DFT results

Crystal; Space group; System; Functional; Workfunction [eV]; experimental value
tetragonal CeGa6Ni(102) slab; P4/mmm, No. 123; -; r²SCAN; 4.36; -
tetragonal Bi2CaLa2(110) slab; P4/mbm, No. 127; -; r²SCAN; 3.08; -
Cr3Si; Pm-3n; (210) surface, no spin; PBEsol; 4.60; Cr3Si (phase not stated): work function = 3.23 eV (1400 K, thermionic emission)
PdAg4Au7; P-1; (122) surface; r²SCAN; 4.89; -
tetragonal Ga2Ta3(211) slab; P4/mbm, No. 127; -; r²SCAN; 4.48; -
trigonal AsBiHg(11-20) slab; P3m1, No. 156; -; r2SCAN+rVV10; 4.22; -
tetragonal C4CaCr4(310) slab; I4/m, No. 87; -; r²SCAN; 4.04; -
CoRuGa; P63/mmc; (0001) surface; r²SCAN; 3.95; -
orthorhombic NSbTi3(130) slab; Cmcm, No. 63; -; r²SCAN; 3.90; -
tetragonal GaNbZr(001) slab; I4/mmm, No. 139; -; r²SCAN; 3.25; -
orthorhombic AsTeTi(011) slab; Immm, No. 71; -; r2SCAN+rVV10; 4.99; -
trigonal Au2Ga2Zn(01-12) slab; P-3m1, No. 164; -; r²SCAN; 4.59; -